Computed values

- Hf4 N4 O1 S1 (Cm): LDA calculated minimum direct energy gap 3.043 eV
- In1 N2 Sc1 (C2/m), (001) in-plane biaxial strain of -2%: PBEsol cell volume per atom 11.6 Å³ per atom
- Co1 Ni2 Ru1 (P3m1): PBEsol cell volume per atom 11.3 Å³ per atom
- Al1 Ga1 N3 Y1 (I4mm), in the unit cell of YScAlN3: optB88-vdW calculated minimum direct energy gap 0.409 eV